La3Bi6SbAs2 (space group C2/m) by PBEsol → mass per unit volume 9.643 g/cm^3, mean NN distance 3.224 Å, lattice parameter a 12.26 Å, unit cell dimension b 6.575 Å, c-axis lattice parameter 8.349 Å, conventional unit cell angle β 96.17 deg
PbSnO<sub>3</sub> (space group R-3, no. 148) by r²SCAN (remark: doubtful: two programs disagree under PBEsol) → mass per unit volume 7.131 g/cm^3, c-axis lattice parameter 20.45 Å, avg. NN distance at the Pb site (6 neighbors) 2.951 Å [measured: PbSnO3 (phase not stated): density 8.1 g/cm³]
Ru3ZnAl4 (space group Pmmm) by r²SCAN → mass per unit volume 7.349 g/cm^3, mean NN distance 2.529 Å, lattice parameter a 3.076 Å, unit cell dimension b 4.164 Å, c-axis lattice parameter 8.408 Å, avg. NN distance at the Zn site (14 neighbors) 2.774 Å
ZrS (space group Cmcm, no. 63) by r²SCAN → mass per unit volume 5.776 g/cm^3, mean NN distance 2.642 Å, lattice parameter a 3.405 Å, unit cell dimension b 5.895 Å, c-axis lattice parameter 7.065 Å, mean separation ⟨d⟩ between sulfur and its 6 closest neighbors 2.642 Å
Ag6Si (space group C2/m) by r²SCAN → mass per unit volume 9.451 g/cm^3, mean NN distance 2.619 Å, lattice parameter a 9.627 Å, unit cell dimension b 4.545 Å, c-axis lattice parameter 5.436 Å, conventional unit cell angle β 93.96 deg
Hf<sub>2</sub>Zr<sub>2</sub>VMoNi<sub>2</sub> (space group I4mm, no. 107) by r²SCAN → mass per unit volume 9.632 g/cm^3, mean NN distance 2.790 Å, lattice parameter a 4.656 Å, c-axis lattice parameter 12.78 Å, mean separation ⟨d⟩ between molybdenum and its 14 closest neighbors 3.031 Å, mean separation ⟨d⟩ between vanadium and its 14 closest neighbors 3.016 Å
CaCdZn<sub>5</sub>Se<sub>7</sub> (space group R3m, no. 160) by r²SCAN → mass per unit volume 4.890 g/cm^3, mean NN distance 2.496 Å, lattice parameter a 4.100 Å, c-axis lattice parameter 72.22 Å, avg. NN distance at the Ca site (4 neighbors) 2.754 Å
HgMg3Se4 (space group P-43m) by HSE06 → mass per unit volume 4.516 g/cm^3, mean NN distance 2.590 Å, lattice parameter a 6.007 Å, avg. NN distance at the Mg site (4 neighbors) 2.578 Å
MgYNO (space group Pmc2<sub>1</sub>, no. 26) by r²SCAN → mass per unit volume 4.129 g/cm^3, mean NN distance 2.082 Å, lattice parameter a 3.894 Å, unit cell dimension b 6.131 Å, c-axis lattice parameter 4.825 Å, avg. NN distance at the Y site (4 neighbors) 2.259 Å
AgSn (space group P4/nmm, no. 129) by PBEsol → mass per unit volume 8.880 g/cm^3, mean NN distance 2.911 Å, lattice parameter a 3.181 Å, c-axis lattice parameter 8.374 Å, avg. NN distance at the Sn site (12 neighbors) 3.232 Å
RuRh<sub>4</sub>Ga<sub>5</sub> (space group P4/mmm, no. 123) by r²SCAN → mass per unit volume 10.59 g/cm^3, mean NN distance 2.578 Å, lattice parameter a 3.006 Å, c-axis lattice parameter 14.96 Å, average distance from the Ga site to its first coordination shell 2.689 Å
HfPtPdAg (space group I-4m2, no. 119) by r²SCAN → mass per unit volume 14.79 g/cm^3, mean NN distance 2.840 Å, lattice parameter a 4.097 Å, c-axis lattice parameter 7.867 Å, avg. NN distance at the Ag site (12 neighbors) 2.859 Å
Ca<sub>3</sub>STe<sub>2</sub> (space group P-3m1, no. 164) by r²SCAN → mass per unit volume 3.858 g/cm^3, mean NN distance 3.050 Å, lattice parameter a 4.347 Å, c-axis lattice parameter 10.72 Å, avg. NN distance at the Ca site (6 neighbors) 3.083 Å
Cs2SrSn2SeS3 (space group Cm) by HSE06 → mass per unit volume 4.197 g/cm^3, mean NN distance 2.819 Å, lattice parameter a 18.39 Å, unit cell dimension b 4.198 Å, c-axis lattice parameter 8.857 Å, conventional unit cell angle β 117.6 deg
beta-GaN, (001) plane strained biaxially by -2.4% by r²SCAN → mass per unit volume 6.224 g/cm^3, mean NN distance 1.937 Å, shortest Ga–X distance (X in the first shell) 1.937 Å, maximum first-shell bond length around gallium 1.937 Å, lattice strain perpendicular to the (001) planes 2.510 % [measured: unstrained GaN (zincblende, F-43m): density 6.095 g/cm³]
CsNaO<sub>2</sub>Cl (space group Cm, no. 8) by r²SCAN → mass per unit volume 3.255 g/cm^3, mean NN distance 2.206 Å, lattice parameter a 7.021 Å, unit cell dimension b 4.334 Å, c-axis lattice parameter 7.767 Å, conventional unit cell angle β 105.3 deg
CaMgRh<sub>2</sub>N<sub>2</sub> (space group Fmmm, no. 69) by r²SCAN → mass per unit volume 5.726 g/cm^3, mean NN distance 2.031 Å, lattice parameter a 7.470 Å, unit cell dimension b 7.478 Å, c-axis lattice parameter 12.38 Å, mean separation ⟨d⟩ between calcium and its 4 closest neighbors 2.501 Å
SrPdZn<sub>4</sub> (space group F-43m, no. 216) by r²SCAN → mass per unit volume 7.383 g/cm^3, mean NN distance 2.742 Å, lattice parameter a 7.428 Å, avg. NN distance at the Zn site (6 neighbors) 2.626 Å
Cd<sub>2</sub>GeTe<sub>4</sub> (space group I-4, no. 82) by HSE06 → mass per unit volume 5.676 g/cm^3, mean NN distance 2.676 Å, lattice parameter a 6.186 Å, c-axis lattice parameter 12.35 Å, avg. NN distance at the Te site (3 neighbors) 2.773 Å
Ti<sub>2</sub>SnPtSe<sub>8</sub> (space group P2/m, no. 10) by r2SCAN+D3(BJ) → mass per unit volume 6.274 g/cm^3, mean NN distance 2.564 Å, lattice parameter a 6.384 Å, unit cell dimension b 3.661 Å, c-axis lattice parameter 11.79 Å, conventional unit cell angle β 90.39 deg
BaRhGeSi<sub>2</sub> (space group I4mm, no. 107) by r²SCAN → mass per unit volume 6.125 g/cm^3, mean NN distance 2.632 Å, lattice parameter a 4.375 Å, c-axis lattice parameter 10.46 Å, avg. NN distance at the Ba site (17 neighbors) 3.406 Å
Sc<sub>2</sub>OS (space group R-3m, no. 166) by PBEsol → mass per unit volume 4.153 g/cm^3, mean NN distance 2.328 Å, lattice parameter a 3.354 Å, c-axis lattice parameter 16.99 Å, avg. NN distance at the O site (6 neighbors) 2.248 Å
BaSO<sub>3</sub> (space group P2<sub>1</sub>/m, no. 11) by r²SCAN → mass per unit volume 4.428 g/cm^3, mean NN distance 1.783 Å, lattice parameter a 4.656 Å, unit cell dimension b 5.494 Å, c-axis lattice parameter 6.630 Å, conventional unit cell angle β 106.0 deg [measured: density 4.44 g/cm³]
AgF<sub>3</sub> (space group P6<sub>3</sub>22, no. 182) by r²SCAN → mass per unit volume 5.017 g/cm^3, mean NN distance 2.050 Å, lattice parameter a 5.042 Å, c-axis lattice parameter 4.957 Å, avg. NN distance at the Ag site (6 neighbors) 2.050 Å